Task: estimate the r²SCAN+rVV10 result for trigonal Tl6MgI10 (space group P-31c, #163).
Answer: net magnetization 0.0 Bohr magnetons per atom

Q: What does diffusion Monte Carlo on cohesion (with LDA's fixed nodes) give for orthorhombic Cs2Li2ZrSe4 (space group C222, #21)?
A: The diffusion Monte Carlo cohesive energy is 3.91 eV/atom.

Q: What does DFT (r2SCAN) give for orthorhombic Ru4Pt5Sb (space group Cmmm, #65)?
A: The rigidity modulus is 79.3 GPa and the Young's modulus is 215 GPa.

Q: What does DFT (r2SCAN) give for hexagonal NiWN2 (space group P63/mmc, #194)?
A: The rigidity modulus is 160.7 GPa and the Young's modulus is 408 GPa.